GeK2Na2O4 [#12] by HSE06 => volume 14.5 Å3/atom
MgCa2F6 [P-31m], -1.5% uniaxial strain along [0001] by N12-SX => computed energy gap 9.22 eV